| Formula | Space group | System | Method | Remark | Result |
|---|---|---|---|---|---|
| bare Si(100), with buckled dimers (p(2×2)) | - | Si atom (bonded to 2 H and 2 N, and to Si of the surface) of intact adsorbed SiH2(NEt2)2, coverage 0.42 per nm² | PBEsol ΔSCF on r²SCAN+rVV10 geometries | not checked against measurements; partly dissociated, with a bond stretched by over 18%; at best metastable, as a reacted form is lower | Si 2p3/2 core-level shift (CLS) vs. gas-phase BDEAS Si bonded to 2 H and 2 N -0.73 eV |
| gaseous [ZnF2]2 | - | name: zinc difluoride dimer | G0W0@ωB97X-D3(BJ)//ωB97X-D3(BJ) | not checked against measurements | vertical ionization energy from occupied level 8 (counted from the HOMO, degenerate levels as one) 16.0 eV; vertical ionization energy from occupied level 9 (counted from the HOMO, degenerate levels as one) 16.9 eV; vertical ionization energy from occupied level 10 (counted from the HOMO, degenerate levels as one) 19.2 eV; vertical ionization energy from occupied level 11 (counted from the HOMO, degenerate levels as one) 19.2 eV; vertical ionization energy from occupied level 12 (counted from the HOMO, degenerate levels as one) 19.5 eV; vertical ionization energy from occupied level 13 (counted from the HOMO, degenerate levels as one) 19.8 eV |
| BAs | F-43m | in biaxial tension in (110), equal strains in the plane, free along its normal | r²SCAN | - | lowest phonon frequency at 14% biaxial strain (small-supercell wavevectors, translational modes excluded, negative if imaginary) 4.07 THz |
| HfZrO4 | Pc | Y on Zr's site, polar orthorhombic phase, Hf and Zr in alternate (001) planes, charge 0, spin 1/2, about C1 symmetry, nucleus: Hf with 7 O at 2.09 to 2.24 Å, 2.11 Å from the atom with the most spin | HSE | a lower, rearranged state exists; the isotropic part lacks core polarization | A<sub>iso</sub>(¹⁷⁷Hf) -18.9 MHz; ¹⁷⁷Hf dipolar HFC A<sub>dip</sub> (A∥ = A<sub>iso</sub> + 2A_dip) -0.63 MHz |